Simulation summary

bare, unpassivated (0001) surface of the α polymorph of Al₂O₃, F atom (bonded to S; F-S 1.54 Å) of intact adsorbed SF4, adsorbed at a surface density of 0.73 × 10¹⁴ per cm² / r²SCAN ΔSCF on r²SCAN+rVV10 geometries (remark: not checked against measurements; partly dissociated, with a bond stretched by over 18%; at best metastable, as a reacted form is lower) / initial-state part of the F 1s shift (relative to F bonded to S in gaseous SF4, 1.56 Å from its heavy neighbour) 0.46 eV